Q: What does GW (G0W0@HSE06) give for Mg2CdZn3Te6 (#156) (+1.6% (0001) biaxial strain)?
A: The calculated energy band gap is 2.48 eV.

Q: What does r²SCAN give for Hf2CN (#58)?
A: The calculated energy band gap is 0.00 eV.

Task: estimate the HISS result for SbSO (#139) (ε_[110] = -1%, uniaxial) (remark: doubtful).
Answer: calculated energy band gap 0.67 eV

Q: What does HSE06 give for La4PtIn3 (#25)?
A: The calculated energy band gap is 0.00 eV.

Q: What does r2SCAN+D3(BJ)-ATM give for LuCuO2 (#166) (+2% (10-10) biaxial strain)?
A: The calculated energy band gap is 2.51 eV.

Task: estimate the LDA (VWN) result for CaAuCu (Imm2).
Answer: calculated energy band gap 0.00 eV

Task: estimate the LDA result for ordered Cs0.5K0.5NaTe (#99).
Answer: calculated energy band gap 1.65 eV

Task: estimate the HSE06 result for Ta3Ga2B2 (#71).
Answer: calculated energy band gap 0.00 eV

Measurements on HfS3 (P21/m) find an optical gap of 2.8 eV (ZrSe3 type, optical absorption).
Q: What does HSE06+D3 give for HfS3 (P21/m)?
A: The calculated energy band gap is 1.93 eV.

Task: estimate the MN12-SX result for Cu2SiS2Se (#44).
Answer: calculated energy band gap 1.39 eV

Task: estimate the HISS result for NaInSe2 (#164) (-2% (0001) biaxial strain).
Answer: calculated energy band gap 2.36 eV

Task: estimate the TM result for HfNbW2C4 (#65) (in the unit cell of HfNbTi2C4).
Answer: calculated energy band gap 0.00 eV

Q: What does LDA give for MgVO3 (Cmcm)?
A: The calculated energy band gap is 0.67 eV.

Q: What does HSE06 give for Zn2AlPN4 (#82)?
A: The calculated energy band gap is 4.42 eV.

Task: estimate the HISS result for ordered ZnSnBiP0.5As0.5 (#1).
Answer: calculated energy band gap 0.31 eV

Q: What does HSE06 give for Y3TaN4 (Cmmm) (on the lattice of Sc3TaN4)?
A: The calculated energy band gap is 0.00 eV.